Simulation summary

| Compound | Symmetry | Method | Result |
|---|---|---|---|
| monoclinic Pd₈AuAs₂ | C2/m | r2SCAN meta-GGA | As-site V_zz -5.05 ×10²¹ V/m²; η_Q(As) 0.93; As quadrupolar coupling constant C_Q (absolute value) 38.0 MHz; highest-frequency As NQR line 21.6 MHz |
| CaMo(PO4)2 | C2/m | r²SCAN+U | Ca-site V_zz -4.05 ×10²¹ V/m²; η_Q(Ca) 0.73; Ca quadrupolar coupling constant C_Q (absolute value) 3.99 MHz; highest-frequency Ca NQR line 0.806 MHz; Mo-site V_zz 15.5 ×10²¹ V/m²; η_Q(Mo) 0.54 |
| cubic V₆MnGa | Pm3̄ | r2SCAN meta-GGA | V-site V_zz 3.77 ×10²¹ V/m²; η_Q(V) 0.98; V quadrupolar coupling constant C_Q (absolute value) 4.74 MHz; highest-frequency V NQR line 0.911 MHz; Mn-site V_zz 0.00 ×10²¹ V/m²; Ga-site V_zz 0.00 ×10²¹ V/m² |
| monoclinic Sc₆SnSb₂Se₃ | C2/m | r2SCAN meta-GGA | Sn-site V_zz -3.58 ×10²¹ V/m²; η_Q(Sn) 0.22; Sb-site V_zz -0.54 ×10²¹ V/m²; η_Q(Sb) 0.66; Sb quadrupolar coupling constant C_Q (absolute value) 7.14 MHz; highest-frequency Sb NQR line 2.00 MHz |
| monoclinic Pb₂GdSbO₆ | C2/m | r2SCAN meta-GGA | Sb-site V_zz -5.77 ×10²¹ V/m²; η_Q(Sb) 0.16; Sb quadrupolar coupling constant C_Q (absolute value) 75.8 MHz; highest-frequency Sb NQR line 22.6 MHz |
| CaAg3Sn3 | R-3 | r2SCAN meta-GGA | Ca-site V_zz -1.63 ×10²¹ V/m²; η_Q(Ca) 0.00; Ca quadrupolar coupling constant C_Q (absolute value) 1.61 MHz; highest-frequency Ca NQR line 0.345 MHz; Ag-site V_zz 5.14 ×10²¹ V/m²; η_Q(Ag) 0.13 |
| LaY2PdPt2Sn3 | Amm2 | r2SCAN meta-GGA | Pd-site V_zz 1.19 ×10²¹ V/m²; η_Q(Pd) 0.08; Pd quadrupolar coupling constant C_Q (absolute value) 19.0 MHz; highest-frequency Pd NQR line 5.68 MHz |
| Li4SnS4 | Pnma | r2SCAN meta-GGA | Sn-site V_zz 4.51 ×10²¹ V/m²; η_Q(Sn) 0.17 |
| orthorhombic Y₂O₂Te | Fddd | r2SCAN meta-GGA | Te-site V_zz 11.0 ×10²¹ V/m²; η_Q(Te) 0.94 |
| hexagonal LiB | P6₃/mmc | r2SCAN meta-GGA | Li-site V_zz 0.12 ×10²¹ V/m²; η_Q(Li) 0.00; Li quadrupolar coupling constant C_Q (absolute value) 0.115 MHz; highest-frequency Li NQR line 0.058 MHz; B-site V_zz -2.59 ×10²¹ V/m²; η_Q(B) 0.00 |
| rhombohedral Cu₂CoTi₃S₈ | R3̄m | r2SCAN meta-GGA | Cu-site V_zz 2.06 ×10²¹ V/m²; η_Q(Cu) 0.00; Cu quadrupolar coupling constant C_Q (absolute value) 11.0 MHz; highest-frequency Cu NQR line 5.48 MHz; Co-site V_zz 0.55 ×10²¹ V/m²; η_Q(Co) 0.00 |
| trigonal CsNaThI₆ | P3̄1c | r²SCAN+rVV10 | I-site V_zz 11.8 ×10²¹ V/m²; η_Q(I) 0.21; I quadrupolar coupling constant C_Q (absolute value) 197 MHz; highest-frequency I NQR line 58.6 MHz |